Computed values

- C20H8Br2O2 (space group P21/c): r²SCAN+rVV10 nearest neighbours (C–H) 1.08 Å, nearest neighbours (C–O) 1.22 Å, nearest neighbours (C–C) 1.38 Å, nearest neighbours (C–Br) 1.90 Å
- H4PuZr (space group P4/mmm): r2SCAN nearest neighbours (Zr–H) 2.09 Å, nearest neighbours (Pu–H) 2.30 Å
- CsNi2Se3 (space group P-3m1): r²SCAN+rVV10 nearest neighbours (Ni–Se) 2.32 Å, nearest neighbours (Cs–Ni) 3.49 Å
- AsBa4Br2Rh (space group P2/m): r²SCAN+rVV10 nearest neighbours (Ba–Rh) 3.05 Å, nearest neighbours (Ba–As) 3.18 Å, nearest neighbours (Ba–Br) 3.45 Å
- Hf3Ni2Zn (space group P4/mmm): r2SCAN nearest neighbours (Hf–Ni) 2.72 Å, nearest neighbours (Hf–Zn) 2.84 Å
- As4HfNi3PdZr2 (space group Pm): r2SCAN nearest neighbours (Ni–As) 2.34 Å, nearest neighbours (Pd–As) 2.50 Å, nearest neighbours (Zr–As) 2.61 Å, nearest neighbours (Hf–As) 2.72 Å
- Al3La2MgNi2 (space group Cm): r2SCAN nearest neighbours (Ni–Al) 2.42 Å, nearest neighbours (Mg–Ni) 2.61 Å, nearest neighbours (La–Ni) 2.80 Å
- Ca3Fe4Si4 (space group I-43m): r2SCAN nearest neighbours (Fe–Si) 2.33 Å, nearest neighbours (Ca–Si) 3.01 Å
- NpO6ScSr (space group P-31c): r2SCAN nearest neighbours (Np–O) 2.01 Å, nearest neighbours (Sc–O) 2.11 Å, nearest neighbours (Sr–O) 2.55 Å
- Ir19P12Y5 (space group P-62m): r2SCAN nearest neighbours (Ir–P) 2.25 Å, nearest neighbours (Y–P) 2.95 Å
- Ag2O (space group Cmcm): r2SCAN nearest neighbours (Ag–O) 2.11 Å
- AgGa2Sr3 (space group Cmmm): r2SCAN nearest neighbours (Sr–Ga) 3.32 Å, nearest neighbours (Sr–Ag) 3.36 Å
- Tl2Mn2Br7 (space group P-1): r²SCAN+U+rVV10 nearest neighbours (Mn–Br) 2.45 Å, nearest neighbours (Tl–Br) 2.86 Å
- ordered MgIn1.75Al0.25 (space group P-3m1): r2SCAN nearest neighbours (In–Al) 2.93 Å, nearest neighbours (Mg–In) 3.05 Å
- Cl6KNpV (space group P-31c): r²SCAN+U nearest neighbours (V–Cl) 2.52 Å, nearest neighbours (Np–Cl) 2.76 Å, nearest neighbours (K–Cl) 3.14 Å
- NiPdAu (space group Cmcm): r2SCAN nearest neighbours (Ni–Ni) 2.39 Å, nearest neighbours (Ni–Pd) 2.59 Å, nearest neighbours (Au–Au) 2.76 Å
- Sr2AuZnN (space group P21/m): r2SCAN nearest neighbours (Zn–N) 1.91 Å, nearest neighbours (Sr–N) 2.54 Å, nearest neighbours (Au–Zn) 2.56 Å
- BaCuRh2 (space group R3m): r2SCAN nearest neighbours (Rh–Rh) 2.52 Å, nearest neighbours (Rh–Cu) 2.56 Å, nearest neighbours (Ba–Rh) 3.02 Å
- HfPd2Sn (space group P4/mmm): r2SCAN nearest neighbours (Pd–Pd) 2.77 Å, nearest neighbours (Pd–Hf) 2.82 Å, nearest neighbours (Pd–Sn) 2.97 Å
- I6InRb2Y (space group R3): r²SCAN+rVV10 nearest neighbours (Y–I) 3.02 Å, nearest neighbours (In–I) 3.34 Å, nearest neighbours (Rb–I) 3.63 Å
- La7Pt4Ru (space group Cm): r2SCAN nearest neighbours (La–Ru) 2.71 Å, nearest neighbours (La–Pt) 2.93 Å
- BaIrZn3 (space group Imma): r2SCAN nearest neighbours (Ir–Zn) 2.44 Å, nearest neighbours (Ba–Zn) 3.44 Å
- C26H18F8N4O8 (space group P-1): r²SCAN+rVV10 nearest neighbours (C–C) 1.36 Å
- Br6CsRb3Tl2 (space group C2/m): r²SCAN+rVV10 nearest neighbours (Tl–Br) 3.32 Å, nearest neighbours (Rb–Br) 3.33 Å, nearest neighbours (Cs–Br) 3.50 Å
- SrThV2O8 (space group I-4m2): r2SCAN nearest neighbours (V–O) 1.71 Å, nearest neighbours (Th–O) 2.41 Å, nearest neighbours (Sr–O) 2.48 Å
- SrCu6Ge2 (space group P4/mmm): r2SCAN nearest neighbours (Cu–Ge) 2.45 Å, nearest neighbours (Cu–Cu) 2.49 Å, nearest neighbours (Sr–Ge) 3.25 Å
- HgCdSnSe4 (space group I-4): r²SCAN+rVV10 nearest neighbours (Sn–Se) 2.55 Å, nearest neighbours (Cd–Se) 2.66 Å, nearest neighbours (Hg–Se) 2.68 Å
- Al5Mn2 (space group C2/m): r2SCAN nearest neighbours (Mn–Al) 2.65 Å
- AgAu4Sr2Zn3 (space group P-4m2): r2SCAN nearest neighbours (Au–Zn) 2.52 Å, nearest neighbours (Ag–Au) 2.72 Å, nearest neighbours (Sr–Au) 3.43 Å
- Nb2Ru3Sn2 (space group R3m): r2SCAN nearest neighbours (Nb–Ru) 2.66 Å, nearest neighbours (Ru–Sn) 2.66 Å
- BRh6Zr2 (space group Fm-3m): r2SCAN nearest neighbours (Rh–B) 2.06 Å, nearest neighbours (Zr–Rh) 2.83 Å
- NiPt6Ga2 (space group C2/m): r2SCAN nearest neighbours (Pt–Ga) 2.55 Å, nearest neighbours (Ni–Pt) 2.57 Å